At the MACE-MPA-0 (machine-learned potential) level, 2H-silicon shows a Hill-averaged shear modulus GH of 53.12 GPa, an E_Hill of 132.3 GPa, a C11 of 158.6 GPa, a C12 of 58.16 GPa, a C13 of 32.41 GPa and a C33 of 216.9 GPa. When Si (Fd-3m) is measured, the shear modulus is 64.1 GPa and the Young's modulus is 170 GPa. According to DFT (r2SCAN), trigonal Al₈P₂As₃Sb₃ (P3m1) (-1.2% uniaxial strain along [0001]) has an atomic volume of 24.4 Å3/atom. According to WC, tetragonal La₂CdSiO₆ (P4/mmm) has a calculated bandgap of 0.00 eV. According to DFT-PBEsol, orthorhombic B₃AlP₂Sb₂ (Amm2) has a ΔEf of 0.15 eV atom⁻¹.